DFT results

Within harmonic transition-state theory on rev-vdW-DF2, the surface reaction Me-amd(ads) + CH3CH2OH(ads) → HMe-amd(ads) + CH3CH2O(ads) on Ru(0001) (HMe-amd: N,N'-dimethylacetamidine, Me-amd: N,N'-dimethylacetamidinate) (remark: this method missed its lab check on barriers) is found to have a log10 of the forward rate constant in site⁻¹ s⁻¹ at 200 °C and unit coverages of 10.2, a log10 of the forward rate constant in site⁻¹ s⁻¹ at 300 °C and unit coverages of 10.4, a log10 of the forward rate constant in site⁻¹ s⁻¹ at 400 °C and unit coverages of 10.6 and a base-10 logarithm of the per-site reverse rate constant in s⁻¹ at 300 °C and unit coverages of 8.9.
the dissociation of adsorbed CH3C(O)CC(CH3)O into adsorbed CH3C(O)CC(CH2)O and H on Mo(110) was studied in harmonic transition-state theory on optB88-vdW//rev-vdW-DF2 (remark: the same calculation in rev-vdW-DF2 missed its lab check on barriers), where its log10 of the forward rate constant in s⁻¹ at 200 °C equals 5.9, its log10 of the forward rate constant in s⁻¹ at 300 °C equals 7.0, its log10 of the forward rate constant in s⁻¹ at 400 °C equals 7.8 and its base-10 logarithm of the per-site reverse rate constant in s⁻¹ at 300 °C and unit coverages equals 5.2.
the Langmuir–Hinshelwood step RhCl(CO)2* + BH2* → Rh(CO)2* + BH2Cl* on Rh(111) was studied in harmonic transition-state theory on RPBE//rev-vdW-DF2, where its log10 of the forward rate constant in site⁻¹ s⁻¹ at 200 °C and unit coverages equals 5.2, its log10 of the forward rate constant in site⁻¹ s⁻¹ at 300 °C and unit coverages equals 6.5, its log10 of the forward rate constant in site⁻¹ s⁻¹ at 400 °C and unit coverages equals 7.3 and its base-10 logarithm of the per-site reverse rate constant in s⁻¹ at 300 °C and unit coverages equals 8.5.